DFT results

| Crystal | Theory | Remark | Result |
|---|---|---|---|
| amorphous Ge23Te44Se33 | r2SCAN+rVV10 | a learned potential made the glass; this method failed its lab check; its conductivities tend to be low | κAF(600 K) 0.126 W/m·K |
| amorphous Si65La35 oxide | r2SCAN+rVV10 | a learned potential made the glass; this method failed its lab check; its conductivities tend to be low | κAF(600 K) 0.752 W/m·K |
| amorphous 87.6HfO2–12.4Ta2O5 (mol%) | r2SCAN+rVV10 | a learned potential made the glass; this method failed its lab check; its conductivities tend to be low | κAF(100 K) 0.396 W/m·K; κAF(150 K) 0.545 W/m·K; κAF(200 K) 0.660 W/m·K; κAF(250 K) 0.746 W/m·K; κAF(400 K) 0.888 W/m·K; κAF(500 K) 0.933 W/m·K |
| amorphous Ge20Sb15Te37Se28 | r2SCAN+rVV10 | a learned potential made the glass; this method failed its lab check; its conductivities tend to be low | κAF(600 K) 0.138 W/m·K |
| amorphous As22Ge15Te63 | r2SCAN+rVV10 | a learned potential made the glass; this method failed its lab check; its conductivities tend to be low | κAF(600 K) 0.130 W/m·K |
| amorphous Ge34Se43Te23 | r2SCAN+rVV10 | a learned potential made the glass; this method failed its lab check; its conductivities tend to be low | κAF(100 K) 0.127 W/m·K; κAF(150 K) 0.134 W/m·K; κAF(200 K) 0.137 W/m·K; κAF(250 K) 0.138 W/m·K; κAF(400 K) 0.140 W/m·K; κAF(500 K) 0.140 W/m·K |
| amorphous Al80Sc20 oxynitride with 35% N | r2SCAN+rVV10 | a learned potential made the glass; this method failed its lab check; its conductivities tend to be low | κAF(600 K) 1.75 W/m·K |
| amorphous 51.4HfO2–21.5Ta2O5–17.4Al2O3–9.7ZrO2 (mol%) | r2SCAN+rVV10 | a learned potential made the glass; this method failed its lab check; its conductivities tend to be low | κAF(600 K) 0.929 W/m·K |
| amorphous B47N46C7 at 3.114 g/cm³ | r2SCAN+rVV10 | a learned potential made the glass; the glass is under strong stress; this method failed its lab check; its conductivities tend to be low | κAF(100 K) 0.486 W/m·K; κAF(150 K) 0.942 W/m·K; κAF(200 K) 1.43 W/m·K; κAF(250 K) 1.87 W/m·K; κAF(400 K) 2.84 W/m·K; κAF(500 K) 3.23 W/m·K |
| amorphous 57ZnO–43SnO2 (mol%) | r2SCAN+rVV10 | a learned potential made the glass; this method failed its lab check; its conductivities tend to be low | κAF(100 K) 0.461 W/m·K; κAF(150 K) 0.605 W/m·K; κAF(200 K) 0.702 W/m·K; κAF(250 K) 0.770 W/m·K; κAF(400 K) 0.873 W/m·K; κAF(500 K) 0.903 W/m·K |
| amorphous Sb36Ge24Te26S14 | r2SCAN+rVV10 | a learned potential made the glass; this method failed its lab check; its conductivities tend to be low | κAF(600 K) 0.160 W/m·K |
| amorphous 73ZnO–27SiO2 (mol%) | r2SCAN+rVV10 | a learned potential made the glass; this method failed its lab check; its conductivities tend to be low | κAF(100 K) 0.417 W/m·K; κAF(150 K) 0.524 W/m·K; κAF(200 K) 0.592 W/m·K; κAF(250 K) 0.638 W/m·K; κAF(400 K) 0.712 W/m·K; κAF(500 K) 0.736 W/m·K |